HSE06 gives ordered Sr₀.₅Ca₀.₅ZnTeO₅ in No. 5 a formation energy per atom of -1.76 eV atom⁻¹.